{"compound": "FeCoSi2", "space_group": "P21", "method": "r2SCAN", "volume per atom [Å³ per atom]": 10.7}
{"compound": "TiV2O4", "space_group": "Fd-3m", "method": "r2SCAN+U", "modulus of elasticity in shear [GPa]": 67.7, "Young's modulus [GPa]": 181}
{"compound": "potassium hexabromoselenate(IV)", "space_group": "Fm-3m", "method": "r2SCAN+rVV10", "modulus of elasticity in shear [GPa]": 10, "Young's modulus [GPa]": 24}
{"compound": "TaOs3", "space_group": "P63/mmc", "system": "(20-21) facet", "method": "r2SCAN", "specific surface energy [J/m^2]": 2.99}
{"compound": "Ag3HfTe4", "space_group": "P-43m", "method": "r2SCAN+rVV10", "net spin moment [μB/atom]": 0.00}
{"compound": "Gd2S3-type scandium sesquioxide", "space_group": "Pnma", "method": "derived from r2SCAN and from diffusion Monte Carlo on cohesion (with LDA's fixed nodes)", "DMC cohesive energy density [eV/Å³]": 0.665}
{"compound": "Cs3Sb2I9", "space_group": "P63/mmc", "method": "HSE06", "theoretical direct gap E_g^dir [eV]": 2.49}
{"compound": "Y2FeAl4Ge2", "space_group": "I4/mmm", "method": "r2SCAN", "ΔE_f [eV atom⁻¹]": -0.59}